First-principles data

1. polar orthorhombic ZrO₂ (space group 29) with cation-site Nd at 6.25% and compensating O vacancies on 1.56% of the O sublattice, fully relaxed, one Zr₃₀Nd₂O₆₃ SQS, uniform switching through the tetragonal P4_2/nmc structure: DFT (LDA) (remark: not checked against measurements) polarization reversal barrier 35.9 meV per formula unit, end-point energy difference of the switching path (final minus initial) at fixed dopant arrangement 26.5 meV per formula unit, P_s = ΔP/2 along the c axis 48.4 μC/cm2